Simulation summary

Q: What does SG4 give for Al3CoCu2Li2Zr [Amm2]?
A: The electronic density of states near the Fermi level (within about 0.4 eV) is 0.555 states/eV per atom.

Task: estimate the DFT (r2SCAN) result for AuSb [Fm-3m].
Answer: electronic density of states near the Fermi level (within about 0.4 eV) 0.481 states/eV per atom

Task: estimate the DFT (PBEsol) result for CoPtPdNi5 [P4/mmm].
Answer: electronic density of states near the Fermi level (within about 0.4 eV) 1.388 states/eV per atom, spin polarisation in the vicinity of the Fermi level -57.71 % and highest spin magnetic moment among all atomic sites 1.847 μB

Task: estimate the SOGGA result for a Li dopant on a Zn site in CuIr3Zn4 [I4/mmm] (dopant: Li, 25%).
Answer: electronic density of states near the Fermi level (within about 0.4 eV) 0.592 states/eV per atom

Task: estimate the hybrid DFT (HSE06) result for Te substituting for P (site 2 of 3) in La2Pd3AuP4 [C222] (1 in 12).
Answer: electronic density of states near the Fermi level (within about 0.4 eV) 0.294 states/eV per atom

Task: estimate the r2SCAN+D3(BJ) result for a Ga dopant on a Sn site in Ba3Rh4Sn4 [I-42m] (1 out of 12).
Answer: electronic density of states near the Fermi level (within about 0.4 eV) 0.543 states/eV per atom

Q: What does hybrid DFT (HSE06) give for Ag6GaSn [P4/mmm] (remark: doubtful)?
A: The electronic density of states near the Fermi level (within about 0.4 eV) is 0.239 states/eV per atom.

Task: estimate the DFT (r2SCAN) result for a Ta dopant on a Sc site in B2Co3Sc [P6/mmm] (1 out of 6).
Answer: electronic density of states near the Fermi level (within about 0.4 eV) 0.506 states/eV per atom

Q: What does MS-B86bl give for the neutral C interstitial in Hf5N6Zr [Cm] (36 atoms per supercell)?
A: The electronic density of states near the Fermi level (within about 0.4 eV) is 0.238 states/eV per atom.

Q: What does AM05 give for a Nb dopant on a Si site in tetragonal FeSi2 (1 out of 16)?
A: The electronic density of states near the Fermi level (within about 0.4 eV) is 0.489 states/eV per atom.

Task: estimate the vdW-DF-cx result for AgCuO2 [P6_3/mmc].
Answer: electronic density of states near the Fermi level (within about 0.4 eV) 0.848 states/eV per atom and highest spin magnetic moment among all atomic sites 0.001 μB

Q: What does r2SCAN+rVV10 give for GePd4Se8 [I-4m2]?
A: The electronic density of states near the Fermi level (within about 0.4 eV) is 0.528 states/eV per atom.